{"compound": "tetragonal MnCs3I5", "space_group": "#140", "method": "r²SCAN", "a-axis length [angstrom]": 10.29, "cell length c [angstrom]": 16.63}
{"compound": "monoclinic AlCo2FeC", "space_group": "#10", "system": "manganese substituting for iron, 1-in-6 replacement", "method": "r²SCAN", "a-axis length [angstrom]": 3.736, "unit-cell parameter b [angstrom]": 3.760, "cell length c [angstrom]": 3.758, "doped-site bond distance d_avg, averaged over the 2 nearest neighbours [angstrom]": 1.874, "volume change per atom [%]": 0.274}
{"compound": "orthorhombic ordered Mg0.25Cd0.5Hg0.25Te", "space_group": "#38", "method": "r²SCAN", "a-axis length [angstrom]": 4.632, "unit-cell parameter b [angstrom]": 9.235, "cell length c [angstrom]": 13.07}
{"compound": "A15 AuV3", "system": "gallium substituting for vanadium, 1-in-24 replacement", "method": "r²SCAN", "a-axis length [angstrom]": 4.845, "doped-site bond distance d_avg, averaged over the 14 nearest neighbours [angstrom]": 2.839, "volume change per atom [%]": 0.316}
{"compound": "rhombohedral Sn3HfS7Se", "space_group": "#160", "method": "r²SCAN", "a-axis length [angstrom]": 7.467, "cell length c [angstrom]": 18.00}
{"compound": "rhombohedral VTiZr2N4", "space_group": "#160", "system": "chromium substituting for vanadium, 1-in-4 replacement", "method": "r²SCAN", "remark": "doubtful: the cells may be in different spin or electronic states, so their differences needn't come from the stated change", "a-axis length [angstrom]": 3.138, "cell length c [angstrom]": 30.12, "doped-site bond distance d_avg, averaged over the 6 nearest neighbours [angstrom]": 2.122, "volume change per atom [%]": 1.399}
{"compound": "trigonal Ta4Ba5O15", "space_group": "#164", "system": "hafnium substituting for tantalum (3-fold site), 1-in-4 replacement", "method": "r²SCAN", "a-axis length [angstrom]": 5.812, "cell length c [angstrom]": 11.97, "doped-site bond distance d_avg, averaged over the 3 nearest neighbours [angstrom]": 1.978, "volume change per atom [%]": 1.437}
{"compound": "cubic SnAgPd2", "space_group": "#225", "method": "r²SCAN", "a-axis length [angstrom]": 6.442}